DFT results

Task: estimate the r2SCAN result for the Vac_Nb⁰ defect in FeNb₂PtSn₂ in I4̄2d (24-atom cell).
Answer: average displacement of first-nearest-neighbor atoms away from the defect site -0.008 Å and max. displacement of host atoms 0.161 Å

Q: What does MACE-MPA-0 (machine-learned potential) give for AlGa₃Ni₂Y₂ in Cm?
A: The K_0 is 82 GPa.

Q: What does HSE06 give for the Pd₂Sn₃Y₃ (101̄0) surface in P6̄2m (6.5 Å film) (remark: doubtful)?
A: The D(E) averaged from about 0.2 eV below to about 0.2 eV above E_F is 0.652 states/eV per atom.

Task: estimate the r2SCAN result for a neutral Ga-on-Al antisite (4-fold site) in Y2Zn4GaAl3 in P-4m2 (30-atom cell).
Answer: D(E) averaged from about 0.4 eV below to about 0.4 eV above E_F 0.259 states/eV per atom

Task: estimate the PBEsol result for Y substituting for La (12-fold site) in La5Cu2Bi in I4/mcm (1 in 20) (remark: doubtful: the cells may differ in a second way, such as a distortion that only some of them made, so their differences needn't come from the stated change).
Answer: substitution energy E_sub -0.1 eV

Q: What does r2SCAN give for the Cu_Pd defect in HfMgPd₂ in P6₃/mmc (1 in 16)?
A: The a-axis length is 4.376 Å, the c-axis length is 8.456 Å, the average bond length at the dopant site (11 nearest neighbors) is 2.790 Å and the ΔV_atom/V_atom is -0.402 %.

Q: What does HSE06 give for N₂Sc₃ in P3̄m1?
A: The D(E) averaged from about 0.4 eV below to about 0.4 eV above E_F is 0.276 states/eV per atom.

Task: estimate the rev-vdW-DF2 result for the CdF₆Hf (001) surface in Fm3̄m (8.4 Å film).
Answer: EA 4.9 eV

Task: estimate the PBEsol result for HfNiRhSn in F4̄3m (remark: without LO-TO splitting).
Answer: top zone-centre optical mode 172 1/cm

Q: What does SCAN give for an ultrathin sheet of Bi₂I₂STe (remark: doubtful)?
A: The ionization potential is 6.4 eV.

Task: estimate the PBEsol result for the (0001) surface of Co3Al4 in R-3m (19.2 Å film).
Answer: D(E) averaged from about 0.2 eV below to about 0.2 eV above E_F 0.686 states/eV per atom

Task: estimate the r2SCAN+D3(BJ)-ATM result for an ultrathin sheet of Hf₄SSe₆Te in Cm (1 layer).
Answer: EA 4.9 eV